Computed values

With rev-vdW-DF2//r2SCAN+rVV10, we obtain for the reaction Ru(EtCp)(dmpd) → Ru(dmpd)* + EtCp* (Ru(EtCp)(dmpd) = (2,4-dimethylpentadienyl)(ethylcyclopentadienyl)ruthenium) at a full inhibitor layer of 3-hexyne (bound by hexyne → C6H9* + ½ H2; 2.7 per nm²) on clean (111) surface of copper (1.48 nm² cell) (remark: not checked against measurements; a surface atom is drawn up, over an unknown barrier; from a constrained structure, not a true saddle) a transition-state energy relative to the separated reactants of 2.88 eV, an activation energy from the adsorbed state of 3.45 eV and a ΔETS = ETS(with inhibitor) − ETS(without inhibitor), best site on each surface of 2.38 eV.
With transition-state theory on r2SCAN+rVV10, we obtain for bis(cyclopentadienyl)nickel adsorbed on a full inhibitor layer of (dimethylamino)trimethylsilane (bound by SiMe3(NMe2) → SiC5H14N* + ½ H2; 1.9 per nm²) on bare Ru(0001) (1.57 nm² cell, gas at 10 Pa) (remark: not checked against measurements; with estimated vibrations) a log10 of the equilibrium fractional coverage of the molecular (non-dissociated) precursor state at 250 °C, ignoring its reactions of -8.6.
With HSE06-D3(BJ)//r2SCAN+rVV10, we obtain for the reaction HfCl4 → HfCl3* + Cl* at a full inhibitor layer of methanethiol (bound by MeSH + OH* → CH3S* + H2O; 3.3 per nm²), less one molecule per cell, on amorphous HfO2 with 6.7×10¹⁴ OH/cm² (1.19 nm² cell) (remark: not checked against measurements; one patch of a glass that a learned potential made) a transition-state energy relative to the separated reactants of -1.26 eV, a ΔETS = ETS(with inhibitor) − ETS(without inhibitor), best site on each surface of 1.11 eV and a ΔEr for forming the adsorbed products from the non-interacting reactants of -1.90 eV.
Calculations on the reaction MoO2Br2 → MoO2Br* + Br* at a full inhibitor layer of (dimethylamino)trimethylsilane (bound by SiMe3(NMe2) → SiC5H14N* + ½ H2; 2.0 per nm²) on clean (110) surface of tungsten (1.48 nm² cell, gas at 10 Pa) with transition-state theory on rev-vdW-DF2//r2SCAN+rVV10 (remark: not checked against measurements; a higher saddle may lie on the way; with estimated vibrations) yield an Arrhenius activation energy for reaction from the adsorbed state (400 °C) of 0.44 eV, a base-10 logarithm of the unimolecular rate constant from the adsorbed state in s⁻¹ at 400 °C of 9.9, a log10(k_−1/s⁻¹) for the reverse step at 400 °C of 11.7 and a log10 of the one-way (forward) rate per site in s⁻¹ at 400 °C, with no reverse reaction of 4.1.
Calculations on MoCl5 adsorbed on a full inhibitor layer of diethyl sulfide (bound by Et2S → C2H5S* + C2H5*; 2.2 per nm²) on clean (100) surface of TiN (1.78 nm² cell) with transition-state theory on r2SCAN+rVV10 (remark: not checked against measurements; with estimated vibrations) yield an Arrhenius activation energy for molecular desorption (400 °C) of 3.54 eV, a log₁₀ of the Arrhenius prefactor for desorption of the intact molecule, in s⁻¹, at 400 °C of 19.3, a log10 k_des (k_des in s⁻¹) for desorption of the intact molecule at 250 °C of -14.8, a log10 k_des (k_des in s⁻¹) for desorption of the intact molecule at 400 °C of -7.2 and a log10 k_des (k_des in s⁻¹) for desorption of the intact molecule at 550 °C of -2.4.
Calculations on HfCl4 adsorbed on a full inhibitor layer of phenol (bound by phenol → C6H5O* + H*; 1.7 per nm²) on NH2/NH-terminated amorphous Si3N4 (4.3 NH2/nm², 4.3 NH/nm²) (1.16 nm² cell, gas at 10 Pa) with transition-state theory on ωB97M-V//r2SCAN+rVV10 (remark: not checked against measurements; one patch of a glass that a learned potential made; the slab has a lower form; with estimated vibrations) yield a log10 of the equilibrium fractional coverage of the molecular (non-dissociated) precursor state at 250 °C, ignoring its reactions of 0.0.
Calculations on the reaction O-[C3H9Si]* + HfCl4 → O-HfCl3* + [C3H9Si]Cl at a full inhibitor layer of (dimethylamino)trimethylsilane (bound by SiMe3(NMe2) → SiC3H9* + C2H6N*; 0.7 per nm²) on dried a-SiO2 with strained, exposed Si sites and 1.4 free OH/nm² (1.45 nm² cell, gas at 10 Pa) with transition-state theory on ωB97M-V//r2SCAN+rVV10 (remark: not checked against measurements; one patch of a glass that a learned potential made; the slab has a lower form; with estimated vibrations) yield a base-10 logarithm of the unimolecular rate constant from the adsorbed state in s⁻¹ at 250 °C of -7.7.
With transition-state theory on rev-vdW-DF2//r2SCAN+rVV10 (no better than guessing on published processes), we obtain for the initial uptake of (2,4-dimethylpentadienyl)(ethylcyclopentadienyl)ruthenium with no inhibitor on bare C54-TiSi2(001) versus amorphous SiO2 with 4.1 OH per nm² (precursor at 10 Pa) (remark: this method missed its lab check on sticking probabilities; first steps on ideal surfaces, not a film's selectivity; one patch of a glass that a learned potential made; the slab has a lower form; this approach missed its lab check on selectivity; uptake on SiO2 is rough; uptake on TiSi2(001) may be too high) a base-10 logarithm of the TiSi2(001)-to-SiO2 uptake rate ratio at 250 °C of 8.1 and a base-10 logarithm of the TiSi2(001)-to-SiO2 uptake rate ratio at 350 °C of 6.6.
Calculations on the reaction RuO3(OH)* + H2 → (RuO3(OH)·H2)* (with its H-H bond parted) on disordered RuO2 layer on Ru(0001), with 3.8 OH per nm² (a model of ruthenium's native oxide), carrying the product of O-H* + RuO4 → O-RuO3(OH)* (1.57 nm² cell, gas at 10 Pa) with transition-state theory on r2SCAN+rVV10 (remark: not checked against measurements; one patch of a glass that a learned potential made; the reference surface relaxed to a lower form; the surface rearranged as it relaxed) yield an Arrhenius activation energy for reaction from the adsorbed state (250 °C) of 0.93 eV, a log10 of the first-order pre-exponential factor for reaction of the adsorbed species in s⁻¹ at 250 °C of 12.5, a base-10 logarithm of the unimolecular rate constant from the adsorbed state in s⁻¹ at 250 °C of 3.6, a log10(k_−1/s⁻¹) for the reverse step at 250 °C of -13.2 and a log10 of the probability of reaction per gas-surface collision at 250 °C of -11.0.
Calculations on MoCl5 adsorbed on a full inhibitor layer of FC6H4NH2 (bound by FC6H4NH2 + OH* → C6H5NF* + H2O; 3.6 per nm²), less one molecule per cell, on amorphous Al2O3 with 7.2 OH per nm² (1.11 nm² cell) with r2SCAN+rVV10 (remark: not checked against measurements; includes a rearrangement of the surface; one patch of a glass that a learned potential made; the slab has a lower form) yield an adsorption energy of the intact molecule, negative when bound of -1.55 eV.
With transition-state theory on optB88-vdW//r2SCAN+rVV10, we obtain for the reaction HfCl4 → HfCl3* + Cl* at a full inhibitor layer of butylphosphonic acid (bound by BuPO3H2 → PC4H10O3* + ½ H2; 5.2 per nm²) on bare cubic TaN(100), distorted (1.54 nm² cell, gas at 10 Pa) (remark: not checked against measurements; a structure isn't fully relaxed; from a constrained structure, not a true saddle; its electronic state is in doubt; the final products' energy is unknown; the ideal slab's distortion is peculiar to this cell; with estimated vibrations) a common logarithm of the net per-site reaction rate in s⁻¹ at 150 °C, competition from other reactions ignored of -74.8, a common logarithm of the net per-site reaction rate in s⁻¹ at 250 °C, competition from other reactions ignored of -60.7 and a common logarithm of the net per-site reaction rate in s⁻¹ at 350 °C, competition from other reactions ignored of -51.1.
Calculations on the reaction HfCl4 → HfCl3* + Cl* at a full inhibitor layer of (dimethylamino)trimethylsilane (bound by SiMe3(NMe2) + H* → SiC3H9* + C2H7N; 2.8 per nm²), less one molecule per cell, on ZnO(0001) (wurtzite, hydroxylated, bridging OH 5.6/nm²) (1.44 nm² cell) with HSE06-D3(BJ)//r2SCAN+rVV10 (remark: not checked against measurements; the polar slab has an unscreened field) yield a transition-state energy relative to the separated reactants of -3.38 eV, an activation energy from the adsorbed state of 0.52 eV and a ΔEr for forming the adsorbed products from the non-interacting reactants of -3.50 eV.